Calculated properties

crystal & symmetry & system & method & remark & ⁶⁹Ga isotropic hyperfine coupling [MHz] & dipolar hyperfine coupling T(⁶⁹Ga) (A∥ = A_iso + 2T) [MHz] \\
\hline
wurtzite GaN & P63mc & Cd on Ga's site next to Fe on Ga's site, charge -1, spin 5/2, about Cs symmetry, nucleus: Ga with 4 N at 1.90 to 1.95 Å, 3.24 Å from the atom with the most spin, mean of 2 alike & PBEsol on HSE06 geometries & the isotropic part lacks core polarization & 9.25 & 1.03 \\